AuCuInSn3 (space group P3m1, #156)
functional: HSE12s
density of electronic states g(E) within roughly 0.4 eV on either side of the Fermi level: 0.333 states/eV per atom